DFT results

Within HSE06 ΔSCF on r2SCAN+rVV10 geometries, a surface Si atom (bonded to O and 2 Si, and to O of the adsorbate; 1.5 Å below the adsorbate-free surface's top heavy atom) beside reacted SO2 (inserted into a surface Si-Si bond) on Si(100)-(2×1), with one OH and one H on each dimer, and every OH on the same side of the row (coverage 0.85 per nm²) (remark: its lab check passed, but had no case like this; the surface is metastable, as it has a lower form; other products may be lower) is found to have a BE(Si 2p3/2) relative to E_vac of the surface prior to adsorption (single-line experimental calibration) of 105.43 eV and a ΔE_B(Si 2p3/2) relative to the substrate line of 1.75 eV.